Computed values

ReWS2Se2 (P-6m2, No. 187) by optB88-vdW (remark: doubtful: it includes the strain energy of another functional's geometry) → ΔE$_{mix}$ vs. P$\bar{6}$m2 WSSe and P$\bar{6}$m2 ReSSe -20.63 meV atom⁻¹